| Crystal | Symmetry | Case | Functional | Result |
|---|---|---|---|---|
| CuAlSiSe4 | No. 82 | T = 300 K | DFT-r2SCAN | upper cut-off frequency enclosing 50% of the integrated spectral thermal conductivity κ(ω) for 100 nm grains 47 1/cm; upper cut-off frequency enclosing 90% of the integrated spectral thermal conductivity κ(ω) for 100 nm grains 97 1/cm |
| Sr8V6O19 | No. 5 | - | r2SCAN+U | E_f -2.94 eV per atom |
| Sr3FeN3 | No. 63 | T = 600 K | DFT-r2SCAN | phonon frequency at which cumulative κ_lat reaches 50% of the total 48 1/cm; phonon frequency at which cumulative κ_lat reaches 90% of the total 143 1/cm |
| SrZnMn(PO4)2 | No. 2 | - | r2SCAN+U | mean force-constant self-term for Sr 95 N/m; mean force-constant self-term for Zn 169 N/m; mean force-constant self-term for Mn 152 N/m; mean force-constant self-term for P 994 N/m; mean force-constant self-term for O 328 N/m |